{"formula": "MgLaAgSiGe", "sg": "C2221", "xc": "OFR2", "energy of formation [eV per atom]": -0.53}